Calculated properties

formula; symmetry; system; method; remark; surface energy per unit area [J/m2]
(010) Zr3N surface; Pnma; -; r2SCAN meta-GGA; -; 1.83
(20-21) TiV2Co9 surface; P-3m1; -; r2SCAN meta-GGA; -; 2.41
(11-1) Co6Al19 surface; C2/m; no spin; r2SCAN meta-GGA; -; 1.48
(02-21) MnFe3Si4 surface; R3; -; r2SCAN meta-GGA; -; 2.05
(110) Zn3Fe2SiS8 surface; Pc; -; r2SCAN meta-GGA; -; 0.50
(01-12) LiBiSe2 surface; P3m1; -; r2SCAN+rVV10; -; 0.40
(11-20) MnCo2Al4 surface; R-3m; -; r2SCAN meta-GGA; -; 1.95
(210) GeSiH2 surface; P213; -; r2SCAN meta-GGA; -; 0.53
(101) Hf4CrNi3As4 surface; Pm; -; r2SCAN meta-GGA; -; 1.58
(010) SrGdMnFeO6 surface; P21; -; r2SCAN+U; may be polar; 1.45
(20-25) copper(I) hexafluoroarsenate surface; R-3; -; r2SCAN meta-GGA; perhaps lowered by a distortion; 0.22
MoSi; P4/nmm; (001) surface; r2SCAN meta-GGA; -; 2.27
(100) ZrFe3Co8Al4 surface; P4/mmm; -; r2SCAN meta-GGA; -; 2.34
MnSn(OH)6; R-3; (11-23) surface; r2SCAN+rVV10; -; 0.86
monoclinic N2O4; P21/c; (100) surface; r2SCAN+rVV10; -; 0.10
(101) Ti2BC surface; Cmcm; -; r2SCAN meta-GGA; -; 2.24
(100) K5SiP3 surface; P21/c; -; r2SCAN meta-GGA; -; 0.26
(001) trilithium hexafluoroaluminate surface; C2/m; -; r2SCAN meta-GGA; may be polar; 1.95
Mn4Pd; I4/m; (310) surface; r2SCAN meta-GGA; -; 1.63
(621) praseodymium(III) hydride surface; C2/m; -; DFT (PBEsol); -; 0.89
(201) Li4Hg2O3 surface; P4/mmm; -; r2SCAN meta-GGA; -; 0.42
VSiO3; R-3; (2-1-13) surface; r2SCAN meta-GGA; -; 1.50
Ca5Ni9; R3m; (0001) surface; r2SCAN meta-GGA; -; 1.02
(213) LiTlBr4 surface; I-4; -; r2SCAN+rVV10; -; 0.22
(100) LiTlGe7 surface; P-43m; -; r2SCAN meta-GGA; -; 0.62
MnCu4Ga; P-3m1; (01-13) surface; r2SCAN meta-GGA; -; 1.14
Ag2PaSbO6; R3; (0001) surface; r2SCAN meta-GGA; -; 0.22
(041) NiZnP2 surface; Cmcm; no spin; r2SCAN meta-GGA; -; 0.57
(211) cubic calcium titanium oxide surface; -; -; r2SCAN meta-GGA; perhaps lowered by a distortion; 1.08
(102) RbInO2 surface; I-42d; -; r2SCAN+rVV10; -; 1.06
Mg2ScTi2VN6; P3m1; (01-14) surface; DFT (PBEsol); -; 1.21
(02-21) LiMn3AlO8 surface; R-3m; -; r2SCAN meta-GGA; may be polar; 1.37